First-principles data

DFT (PBEsol) gives a two-dimensional (2D) nanosheet of WNbSSe3 a formation energy of -0.77 eV per atom.